First-principles data

Within GFN1-xTB (tight binding), pilsenite (Bi4Te3) in R-3m (+3% biaxial strain in the (0001) plane) is found to have a strain energy of 9.173 meV atom⁻¹ and an average of the two in-plane principal stresses (tension taken as positive) of 1.572 GPa.
Within GFN1-xTB (tight binding), GeSi3 in P3m1 (+3% biaxial strain in the (0001) plane) is found to have a lowest zone-center optical phonon frequency (negative if imaginary) of 78.53 cm^-1.
Measurements on BaTiO3 (P4mm) find a formation enthalpy of -394.8 kcal/mol, or -3.424 eV/atom. Within r2SCAN, tetragonal BaTiO₃ (remark: doubtful: it includes the strain energy of another functional's geometry) is found to have a heat of formation of -3.37 eV/atom.
HfSiC2 in P63mc was studied in SevenNet-0 (machine-learned potential), where its cell volume per atom equals 13.0 A^3/atom.